We ran GGA-PBEsol on an ordered alloy with As on 1 of 8 Si sites in Si (space group Fd-3m) (neutral Si7As cell of symmetry P-43m, in tension along [111], other stresses relaxed) and found that its tensile stress (true) at 1% extension is 1.03 GPa, its tensile stress (true) at 2.5% extension is 2.64 GPa, its tensile stress (true) at 5% extension is 5.45 GPa, its tensile stress (true) at 7.5% extension is 8.55 GPa, its tensile stress (true) at 10% extension is 11.1 GPa and its tensile stress (true) at 12.5% extension is 12.8 GPa.